DFT results

## Ag<sub>2</sub>MgGeTe<sub>4</sub> [I-4, tetragonal], temperature: 900, phases: crystal
r2SCAN+rVV10 results
volume of the crystal at 900 K, by ab initio dynamics: 31.89 Å³ per atom